DFT results

With PBEsol on HSE06 geometries, we obtain for Be on Ga's site next to Li on Ga's site in beta-Ga2O3 in C2/m (charge 0, spin 1/2, on the Ga site with 4 O at a mean 1.84 Å and the Ga site with 4 O at a mean 1.84 Å, about C1 symmetry) a N↑ − N↓ summed over all Be atoms of 0.00 electrons, a N↑ − N↓ summed over all Ga atoms of -0.01 electrons, a N↑ − N↓ summed over all Li atoms of 0.00 electrons and a N↑ − N↓ summed over all O atoms of 1.02 electrons. With DD-PBE0 on HSE06 geometries, we obtain for a Be_In center in bixbyite indium(III) oxide in No. 206 (charge +1, spin 1, on the In site with 6 O at a mean 2.19 Å, about C1 symmetry) (remark: a lower, rearranged state exists) a N↑ − N↓ summed over all Be atoms of -0.01 electrons, a N↑ − N↓ summed over all In atoms of -0.05 electrons and a N↑ − N↓ summed over all O atoms of 2.05 electrons.